## gas-phase reaction NHCl2 → NCl2 + H
a collision-limit estimate on r2SCAN-D4//PBE0-D3(BJ) results
remark: not checked against measurements
log10 of the upper-bound first-order rate constant (s⁻¹) in the high-pressure limit at 200 °C: -17.3
log10 of the upper-bound first-order rate constant (s⁻¹) in the high-pressure limit at 300 °C: -11.3
log10 of the upper-bound first-order rate constant (s⁻¹) in the high-pressure limit at 400 °C: -7.2

## the gas-phase reaction GaMe2(SMe) → GaMe2 + SMe
a collision-limit estimate on r2SCAN-D4//PBE0-D3(BJ) results
remark: not checked against measurements
log10 of the upper-bound first-order rate constant (s⁻¹) in the high-pressure limit at 200 °C: -18.9
log10 of the upper-bound first-order rate constant (s⁻¹) in the high-pressure limit at 300 °C: -12.3
log10 of the upper-bound first-order rate constant (s⁻¹) in the high-pressure limit at 400 °C: -7.8

## gas-phase reaction Ti(NMe2)3(hfac) → Ti(NMe2)3 + hfac, hfac: hexafluoroacetylacetonato
a collision-limit estimate on PBE0-D3(BJ) results
remark: not checked against measurements
log10 of the upper-bound first-order rate constant (s⁻¹) in the high-pressure limit at 200 °C: -28.5
log10 of the upper-bound first-order rate constant (s⁻¹) in the high-pressure limit at 300 °C: -19.8
log10 of the upper-bound first-order rate constant (s⁻¹) in the high-pressure limit at 400 °C: -13.6

## gas-phase reaction Si(OMe)3(dmp) → Si(OMe)3 + dmp, dmp: 3-dimethylaminopropyl
a collision-limit estimate on ωB97M(2)//PBE0-D3(BJ) results
remark: not checked against measurements
log10 of the upper-bound first-order rate constant (s⁻¹) in the high-pressure limit at 200 °C: -22.7
log10 of the upper-bound first-order rate constant (s⁻¹) in the high-pressure limit at 300 °C: -15.0
log10 of the upper-bound first-order rate constant (s⁻¹) in the high-pressure limit at 400 °C: -9.6

## the gas-phase reaction HfCl4(SMe2) → HfCl4 + Me2S
a collision-limit estimate on ωB97M-V//PBE0-D3(BJ) results
remark: not checked against measurements
log10 of the upper-bound first-order rate constant (s⁻¹) in the high-pressure limit at 200 °C: 9.6
log10 of the upper-bound first-order rate constant (s⁻¹) in the high-pressure limit at 300 °C: 11.0
log10 of the upper-bound first-order rate constant (s⁻¹) in the high-pressure limit at 400 °C: 12.0

## the gas-phase reaction BH2(NMe2) → BH(NMe2) + H
a collision-limit estimate on ωB97M-V//PBE0-D3(BJ) results
remark: not checked against measurements
log10 of the upper-bound first-order rate constant (s⁻¹) in the high-pressure limit at 200 °C: -32.5
log10 of the upper-bound first-order rate constant (s⁻¹) in the high-pressure limit at 300 °C: -23.8
log10 of the upper-bound first-order rate constant (s⁻¹) in the high-pressure limit at 400 °C: -17.7

## the gas-phase reaction Zr(OMe)4(OMe2) → Zr(OMe)4 + Me2O
a collision-limit estimate on r2SCAN-D4//PBE0-D3(BJ) results
remark: not checked against measurements; at the collision or kT/h limit
log10 of the upper-bound first-order rate constant (s⁻¹) in the high-pressure limit at 300 °C: 13.1

## gas-phase reaction InCl3(NH2Me) → InCl3 + MeNH2
a collision-limit estimate on r2SCAN-D4//PBE0-D3(BJ) results
remark: not checked against measurements
log10 of the upper-bound first-order rate constant (s⁻¹) in the high-pressure limit at 200 °C: 2.8
log10 of the upper-bound first-order rate constant (s⁻¹) in the high-pressure limit at 300 °C: 5.4
log10 of the upper-bound first-order rate constant (s⁻¹) in the high-pressure limit at 400 °C: 7.3

## the gas-phase reaction InH2(SiMe3) → InH2 + SiMe3
a collision-limit estimate on ωB97M-V//PBE0-D3(BJ) results
remark: not checked against measurements
log10 of the upper-bound first-order rate constant (s⁻¹) in the high-pressure limit at 200 °C: -12.1
log10 of the upper-bound first-order rate constant (s⁻¹) in the high-pressure limit at 300 °C: -7.0
log10 of the upper-bound first-order rate constant (s⁻¹) in the high-pressure limit at 400 °C: -3.5

## gas-phase reaction TiCp2(OMe)2 → TiCp2(OMe) + OMe
a collision-limit estimate on CCSD(T)//PBE0-D3(BJ) results
remark: not checked against measurements
log10 of the upper-bound first-order rate constant (s⁻¹) in the high-pressure limit at 200 °C: -13.3
log10 of the upper-bound first-order rate constant (s⁻¹) in the high-pressure limit at 300 °C: -7.6
log10 of the upper-bound first-order rate constant (s⁻¹) in the high-pressure limit at 400 °C: -3.6

## the gas-phase reaction WCl(OiPr)5 → WCl(OiPr)4 + OiPr
a collision-limit estimate on ωB97M-V//PBE0-D3(BJ) results
remark: not checked against measurements
log10 of the upper-bound first-order rate constant (s⁻¹) in the high-pressure limit at 200 °C: -12.7
log10 of the upper-bound first-order rate constant (s⁻¹) in the high-pressure limit at 300 °C: -6.8
log10 of the upper-bound first-order rate constant (s⁻¹) in the high-pressure limit at 400 °C: -2.6

## the gas-phase reaction ReCl5 → ReCl4 + Cl
a collision-limit estimate on ωB97M(2)//PBE0-D3(BJ) results
remark: not checked against measurements; a ground state's spin is unsure
log10 of the upper-bound first-order rate constant (s⁻¹) in the high-pressure limit at 200 °C: -11.8
log10 of the upper-bound first-order rate constant (s⁻¹) in the high-pressure limit at 300 °C: -6.8
log10 of the upper-bound first-order rate constant (s⁻¹) in the high-pressure limit at 400 °C: -3.2

## gas-phase reaction Li(C5Me5) → Li + C5Me5
a collision-limit estimate on ωB97M(2)//PBE0-D3(BJ) results
remark: not checked against measurements
log10 of the upper-bound first-order rate constant (s⁻¹) in the high-pressure limit at 200 °C: -15.6
log10 of the upper-bound first-order rate constant (s⁻¹) in the high-pressure limit at 300 °C: -9.8
log10 of the upper-bound first-order rate constant (s⁻¹) in the high-pressure limit at 400 °C: -5.6

## gas-phase reaction CI → C + I
a collision-limit estimate on ωB97M(2)//PBE0-D3(BJ) results
remark: not checked against measurements
log10 of the upper-bound first-order rate constant (s⁻¹) in the high-pressure limit at 200 °C: -13.0
log10 of the upper-bound first-order rate constant (s⁻¹) in the high-pressure limit at 300 °C: -8.1
log10 of the upper-bound first-order rate constant (s⁻¹) in the high-pressure limit at 400 °C: -4.7

## the gas-phase reaction SiF3(SH) → SiF3 + SH
a collision-limit estimate on ωB97M(2)//PBE0-D3(BJ) results
remark: not checked against measurements
log10 of the upper-bound first-order rate constant (s⁻¹) in the high-pressure limit at 200 °C: -27.1
log10 of the upper-bound first-order rate constant (s⁻¹) in the high-pressure limit at 300 °C: -19.4
log10 of the upper-bound first-order rate constant (s⁻¹) in the high-pressure limit at 400 °C: -13.9

## the gas-phase reaction Pb(NMe2)2 → Pb(NMe2) + NMe2
a collision-limit estimate on r2SCAN-D4//PBE0-D3(BJ) results
remark: not checked against measurements
log10 of the upper-bound first-order rate constant (s⁻¹) in the high-pressure limit at 200 °C: 0.0
log10 of the upper-bound first-order rate constant (s⁻¹) in the high-pressure limit at 300 °C: 3.3
log10 of the upper-bound first-order rate constant (s⁻¹) in the high-pressure limit at 400 °C: 5.7

## gas-phase reaction [Al(NHMe)3]2 → 2 Al(NHMe)3
a collision-limit estimate on CCSD(T)//PBE0-D3(BJ) results
remark: not checked against measurements
log10 of the upper-bound first-order rate constant (s⁻¹) in the high-pressure limit at 200 °C: -4.1
log10 of the upper-bound first-order rate constant (s⁻¹) in the high-pressure limit at 300 °C: 0.1
log10 of the upper-bound first-order rate constant (s⁻¹) in the high-pressure limit at 400 °C: 3.1

## the gas-phase reaction BMe2(OMe) → BMe2 + OMe
a collision-limit estimate on PBE0-D3(BJ) results
remark: not checked against measurements
log10 of the upper-bound first-order rate constant (s⁻¹) in the high-pressure limit at 200 °C: -40.7
log10 of the upper-bound first-order rate constant (s⁻¹) in the high-pressure limit at 300 °C: -30.2
log10 of the upper-bound first-order rate constant (s⁻¹) in the high-pressure limit at 400 °C: -22.8

## gas-phase reaction BiMe2(OEt) → BiMe2 + OEt
a collision-limit estimate on ωB97M(2)//PBE0-D3(BJ) results
remark: not checked against measurements
log10 of the upper-bound first-order rate constant (s⁻¹) in the high-pressure limit at 200 °C: -9.0
log10 of the upper-bound first-order rate constant (s⁻¹) in the high-pressure limit at 300 °C: -4.0
log10 of the upper-bound first-order rate constant (s⁻¹) in the high-pressure limit at 400 °C: -0.6

## gas-phase reaction Al(EtCp)3 → Al(EtCp)2 + EtCp
a collision-limit estimate on ωB97M-V//PBE0-D3(BJ) results
remark: not checked against measurements
log10 of the upper-bound first-order rate constant (s⁻¹) in the high-pressure limit at 200 °C: -9.3
log10 of the upper-bound first-order rate constant (s⁻¹) in the high-pressure limit at 300 °C: -4.0
log10 of the upper-bound first-order rate constant (s⁻¹) in the high-pressure limit at 400 °C: -0.2

## the gas-phase reaction V(NtBu)F3 → V(NtBu)F2 + F
a collision-limit estimate on ωB97M(2)//PBE0-D3(BJ) results
remark: not checked against measurements
log10 of the upper-bound first-order rate constant (s⁻¹) in the high-pressure limit at 200 °C: -38.6
log10 of the upper-bound first-order rate constant (s⁻¹) in the high-pressure limit at 300 °C: -28.7
log10 of the upper-bound first-order rate constant (s⁻¹) in the high-pressure limit at 400 °C: -21.7

## gas-phase reaction TiF4(py) → TiF4 + pyridine, py: pyridine
a collision-limit estimate on ωB97M(2)//PBE0-D3(BJ) results
remark: not checked against measurements
log10 of the upper-bound first-order rate constant (s⁻¹) in the high-pressure limit at 200 °C: 8.3
log10 of the upper-bound first-order rate constant (s⁻¹) in the high-pressure limit at 300 °C: 9.9
log10 of the upper-bound first-order rate constant (s⁻¹) in the high-pressure limit at 400 °C: 11.0

## gas-phase reaction Nb(NEtMe)5 → Nb(NEtMe)4 + NEtMe
a collision-limit estimate on PBE0-D3(BJ) results
remark: not checked against measurements
log10 of the upper-bound first-order rate constant (s⁻¹) in the high-pressure limit at 200 °C: 1.2
log10 of the upper-bound first-order rate constant (s⁻¹) in the high-pressure limit at 300 °C: 4.8
log10 of the upper-bound first-order rate constant (s⁻¹) in the high-pressure limit at 400 °C: 7.3

## the gas-phase reaction [Al(vinyl)3]2 → 2 Al(vinyl)3
a collision-limit estimate on CCSD(T)//PBE0-D3(BJ) results
remark: not checked against measurements
log10 of the upper-bound first-order rate constant (s⁻¹) in the high-pressure limit at 200 °C: 7.8
log10 of the upper-bound first-order rate constant (s⁻¹) in the high-pressure limit at 300 °C: 9.6
log10 of the upper-bound first-order rate constant (s⁻¹) in the high-pressure limit at 400 °C: 10.9

## gas-phase reaction As(SiH3)3 → As(SiH3)2 + SiH3
a collision-limit estimate on CCSD(T)//PBE0-D3(BJ) results
remark: not checked against measurements
log10 of the upper-bound first-order rate constant (s⁻¹) in the high-pressure limit at 200 °C: -12.4
log10 of the upper-bound first-order rate constant (s⁻¹) in the high-pressure limit at 300 °C: -7.0
log10 of the upper-bound first-order rate constant (s⁻¹) in the high-pressure limit at 400 °C: -3.2

## gas-phase reaction MoF5(OtBu) → MoF5 + OtBu
a collision-limit estimate on CCSD(T)//PBE0-D3(BJ) results
remark: not checked against measurements
log10 of the upper-bound first-order rate constant (s⁻¹) in the high-pressure limit at 200 °C: -12.8
log10 of the upper-bound first-order rate constant (s⁻¹) in the high-pressure limit at 300 °C: -7.2
log10 of the upper-bound first-order rate constant (s⁻¹) in the high-pressure limit at 400 °C: -3.3

## gas-phase reaction IrCp(CO)(N2) → IrCp(N2) + CO
a collision-limit estimate on ωB97M(2)//PBE0-D3(BJ) results
remark: not checked against measurements
log10 of the upper-bound first-order rate constant (s⁻¹) in the high-pressure limit at 200 °C: -12.6
log10 of the upper-bound first-order rate constant (s⁻¹) in the high-pressure limit at 300 °C: -7.2
log10 of the upper-bound first-order rate constant (s⁻¹) in the high-pressure limit at 400 °C: -3.4

## gas-phase reaction RuBr3 → RuBr2 + Br
a collision-limit estimate on r2SCAN-D4//PBE0-D3(BJ) results
remark: not checked against measurements; spin-orbit coupling is treated only roughly
log10 of the upper-bound first-order rate constant (s⁻¹) in the high-pressure limit at 200 °C: -10.6
log10 of the upper-bound first-order rate constant (s⁻¹) in the high-pressure limit at 300 °C: -6.1
log10 of the upper-bound first-order rate constant (s⁻¹) in the high-pressure limit at 400 °C: -2.9

## gas-phase reaction TiMe2 → TiMe + Me
a collision-limit estimate on PBE0-D3(BJ) results
remark: not checked against measurements
log10 of the upper-bound first-order rate constant (s⁻¹) in the high-pressure limit at 200 °C: -11.3
log10 of the upper-bound first-order rate constant (s⁻¹) in the high-pressure limit at 300 °C: -6.4
log10 of the upper-bound first-order rate constant (s⁻¹) in the high-pressure limit at 400 °C: -3.0

## the gas-phase reaction BMe2(nBu) → BMe2 + nBu
a collision-limit estimate on CCSD(T)//PBE0-D3(BJ) results
remark: not checked against measurements
log10 of the upper-bound first-order rate constant (s⁻¹) in the high-pressure limit at 200 °C: -26.2
log10 of the upper-bound first-order rate constant (s⁻¹) in the high-pressure limit at 300 °C: -18.1
log10 of the upper-bound first-order rate constant (s⁻¹) in the high-pressure limit at 400 °C: -12.4

## gas-phase reaction InH3(NHMe2) → InH3 + HNMe2
a collision-limit estimate on ωB97M-V//PBE0-D3(BJ) results
remark: not checked against measurements
log10 of the upper-bound first-order rate constant (s⁻¹) in the high-pressure limit at 200 °C: 7.3
log10 of the upper-bound first-order rate constant (s⁻¹) in the high-pressure limit at 300 °C: 8.9
log10 of the upper-bound first-order rate constant (s⁻¹) in the high-pressure limit at 400 °C: 10.1

## gas-phase reaction TiMe3 → TiMe2 + Me
a collision-limit estimate on ωB97M-V//PBE0-D3(BJ) results
remark: not checked against measurements
log10 of the upper-bound first-order rate constant (s⁻¹) in the high-pressure limit at 200 °C: -11.8
log10 of the upper-bound first-order rate constant (s⁻¹) in the high-pressure limit at 300 °C: -6.7
log10 of the upper-bound first-order rate constant (s⁻¹) in the high-pressure limit at 400 °C: -3.0